Simulation summary

InGaO<sub>3</sub> in #155 by DFT (PBEsol) → enthalpy of formation -1.77 eV per atom
ordered Ge<sub>0.9</sub>Sn<sub>0.1</sub> in #160 by revTPSS (remark: doubtful: it includes the strain energy of another functional's geometry) → enthalpy of formation 0.03 eV per atom
ThCu<sub>2</sub>Ge<sub>2</sub> in #139 by PET-OMat-S (machine-learned potential) → enthalpy of formation -0.50 eV per atom
Ta<sub>2</sub>Nb<sub>2</sub>CN<sub>3</sub> in #123 by PET-OMat-S (machine-learned potential) → enthalpy of formation -0.84 eV per atom
ThCr2Si2-type BaNi<sub>2</sub>As<sub>2</sub> by SevenNet-0 (machine-learned potential) → enthalpy of formation -0.68 eV per atom
Mg<sub>3</sub>CdZn<sub>4</sub>O<sub>8</sub> in #6 by DFT (PBE) → enthalpy of formation -1.81 eV per atom
SiSBr<sub>2</sub> in #12 by DFT (LDA) → enthalpy of formation -0.35 eV per atom
TiMoCo<sub>2</sub>Si<sub>2</sub> in #31 by DFT (PBE) → enthalpy of formation -0.69 eV per atom